Calculated properties

Calculations on Al₃GaPAs₃ (space group Amm2, orthorhombic) ((001) in-plane biaxial strain of +1.5%) with PET-OMat-S (machine-learned potential) yield an energy relative to the unstrained cell of 3.461 meV/atom and a mean in-plane stress, positive in tension of 1.589 GPa.
With GFN1-xTB (tight binding), we obtain for 2H-tungsten diselenide (space group P6₃/mmc, hexagonal) ((0001) in-plane biaxial strain of +1.5%) an energy relative to the unstrained cell of 5.228 meV/atom and a mean in-plane stress, positive in tension of 2.893 GPa.
With DFT (r2SCAN), we obtain for Cs5AgCl4 (space group I4/mmm) (-0.8% uniaxial strain along [001]) an energy relative to the unstrained cell of 0.260 meV/atom and a uniaxial stress, positive in tension of -0.236 GPa.
Calculations on rock-salt zirconium nitride (space group Fm3̄m, cubic) ([001], [110] shear strain component = +4.5%) with MACE-MPA-0 (machine-learned potential) yield an energy relative to the unstrained cell of 8.004 meV/atom and a shear stress of 4.705 GPa.
Calculations on SiGe (space group P63mc) (+1% biaxial strain in the (10-10) plane) with PET-MAD-S 1.6 (machine-learned potential) yield an energy relative to the unstrained cell of 2.406 meV/atom and a mean in-plane stress, positive in tension of 1.708 GPa.
With DFT (PBEsol), we obtain for dihafnium sulfide (Hf₂S) (space group P6₃/mmc, hexagonal) (+1.2% [112̄0] uniaxial strain) an energy relative to the unstrained cell of 1.187 meV/atom and a uniaxial stress, positive in tension of 1.808 GPa.
Calculations on chalcopyrite AGSe (space group I4̄2d, tetragonal) (+0.8% [110] uniaxial strain) with PET-OMAD-S+D3(BJ) (machine-learned potential) yield an energy relative to the unstrained cell of 0.244 meV/atom and a uniaxial stress, positive in tension of 0.436 GPa.
Calculations on ordered Mg₀.₅Hg₀.₅S (space group R3̄m, rhombohedral) ((0001) in-plane biaxial strain of +1%) with DFT (r2SCAN) yield an energy relative to the unstrained cell of 1.128 meV/atom and a mean in-plane stress, positive in tension of 0.734 GPa.
Calculations on Hg₂LiBSe₄ (space group I4̄, tetragonal) ((001) in-plane biaxial strain of +3%) with PET-MAD-S 1.6 (machine-learned potential) yield an energy relative to the unstrained cell of 8.590 meV/atom and a mean in-plane stress, positive in tension of 1.890 GPa.
With GFN1-xTB (tight binding), we obtain for GaIn₅P₅As (space group P3m1, trigonal) ((112̄0) in-plane biaxial strain of +2%) an energy relative to the unstrained cell of 7.061 meV/atom and a mean in-plane stress, positive in tension of 2.199 GPa.
With DFT (r2SCAN), we obtain for AlBP₂ (space group R3m, rhombohedral) (+1% [0001] uniaxial strain) an energy relative to the unstrained cell of 1.305 meV/atom and a uniaxial stress, positive in tension of 2.690 GPa.
Calculations on B₂PSb (space group R3m, rhombohedral) ((112̄0) in-plane biaxial strain of +1.5%) with PET-OMat-S (machine-learned potential) yield an energy relative to the unstrained cell of 6.086 meV/atom and a mean in-plane stress, positive in tension of 4.256 GPa.
With PET-MAD-S 1.6 (machine-learned potential), we obtain for monoclinic tungsten(VI) oxide (space group P2₁/c, monoclinic) (under uniaxial strain of +3% in the [010] direction, other dimensions fixed) an energy relative to the unstrained cell of 2.414 meV/atom and a uniaxial stress, positive in tension of 2.296 GPa.
Calculations on BaSr2ZnSi2O8 (space group P-3m1) (-2.25% biaxial strain in the (11-20) plane, other dimensions held) with PET-OMat-S+D3(BJ) (machine-learned potential) yield an energy relative to the unstrained cell of 12.02 meV/atom and a mean in-plane stress, positive in tension of -6.848 GPa.
With DFT (PBEsol), we obtain for RbTlCuAuI4 (space group C2) (+0.5% uniaxial strain along [100]) an energy relative to the unstrained cell of 0.063 meV/atom and a uniaxial stress, positive in tension of 0.107 GPa.
With DFT (r2SCAN), we obtain for B3 beryllium sulfide (+1% [110] uniaxial strain) an energy relative to the unstrained cell of 0.735 meV/atom and a uniaxial stress, positive in tension of 1.702 GPa.
Calculations on LT-PtTiGe ((110) in-plane biaxial strain of -1.5%) with PET-MAD-S 1.6 (machine-learned potential) yield an energy relative to the unstrained cell of 6.886 meV/atom and a mean in-plane stress, positive in tension of -4.289 GPa.
With DFT (r2SCAN), we obtain for Ga2Al2BP5 (space group R3m) (+1.5% biaxial strain in the (10-10) plane, other dimensions held) an energy relative to the unstrained cell of 6.157 meV/atom and a mean in-plane stress, positive in tension of 3.399 GPa.
With BEEF-vdW, we obtain for Si2GeSn (space group Cm) (-1.5% uniaxial strain along [010]) an energy relative to the unstrained cell of 1.923 meV/atom and a uniaxial stress, positive in tension of -1.536 GPa.
Calculations on SiSn (space group P-6m2) (+0.8% biaxial strain in the (0001) plane) with GFN1-xTB (tight binding) yield an energy relative to the unstrained cell of 0.790 meV/atom and a mean in-plane stress, positive in tension of 0.627 GPa.
With SevenNet-0 (machine-learned potential), we obtain for Tl₂SiSe₃ (space group P1̄, triclinic) ((001) in-plane biaxial strain of -2.4%, no out-of-plane cell relaxation) an energy relative to the unstrained cell of 2.405 meV/atom and a mean in-plane stress, positive in tension of -0.507 GPa.
With DFT-LDA, we obtain for TlK₂CsCl₄ (space group P2/m, monoclinic) ((001) in-plane biaxial strain of +0.8%) an energy relative to the unstrained cell of 0.198 meV/atom and a mean in-plane stress, positive in tension of 0.166 GPa.
With MACE-MPA-0+D3(BJ) (machine-learned potential), we obtain for ordered InSe₀.₅S₀.₅ (space group Cm, monoclinic) (-2% [010] uniaxial strain) an energy relative to the unstrained cell of 1.821 meV/atom and a uniaxial stress, positive in tension of -1.173 GPa.
Calculations on SnCoMnTi (space group F4̄3m, cubic) ((001) in-plane biaxial strain of +1.5%) with PET-OMat-S (machine-learned potential) yield an energy relative to the unstrained cell of 5.866 meV/atom and a mean in-plane stress, positive in tension of 4.400 GPa.